Calculated properties

crystal & space group & case & theory & remark & result \\
\hline
Rh$_2$Cr & P6$_3$/mmc & - & DFT (r2SCAN) & - & bulk modulus B 217 GPa \\
(211)-oriented pyrite-type ZnO$_2$ surface & - & - & DFT (r2SCAN) & may be polar & surface energy σ 1.17 J m⁻² \\
Ta$_7$RhGd$_8$O$_{32}$ & P1 & - & hybrid DFT (HSE06) & - & calculated E$_{gap}$ 1.70 eV \\
Zn$_2$Mo$_2$Ti$_5$C$_6$ & R3m & - & DFT (r2SCAN) & - & enthalpy of formation -0.67 eV atom⁻¹ \\
IrPd$_2$AsTe$_2$ & Pnma & - & DFT (r2SCAN) & - & cell volume per atom 20.0 Å3/atom \\
ordered Hf$_{0.25}$Ti$_{0.75}$Ru & Im-3m & - & DFT (r2SCAN) & - & enthalpy of formation -0.81 eV atom⁻¹ \\
Tb$_2$TeS$_2$ & Immm & - & DFT (r2SCAN) & - & crystallographic density D$_x$ 5.53 g/cm^3; E$_{compound}$ − E$_{competing}$ phases -2 meV per atom \\
Be2GaAlSbAsTe2 & P21 & - & r2SCAN+rVV10 & - & crystallographic density D$_x$ 4.90 g/cm^3; E$_{compound}$ − E$_{competing}$ phases 49 meV per atom; cohesion energy 3.56 eV atom⁻¹ \\
AlHgAgBaS$_4$ & I-4 & - & hybrid DFT (HSE06) & - & magnetic moment 0.00 μB per atom \\
(101)-oriented RhCoBeO$_4$ surface & P4$_1$22 & NM calculation & DFT (r2SCAN) & - & electron work function 4.57 eV \\
thortveitite-type In$_2$Si$_2$O$_7$ & - & - & HSE06 with spin-orbit coupling where it matters, at 300 K & - & electron density-of-states effective mass (HSE06) 0.38 mₑ \\
WMg$_3$N$_4$ & Cm & - & hybrid DFT (HSE06) & - & enthalpy of formation -0.88 eV atom⁻¹ \\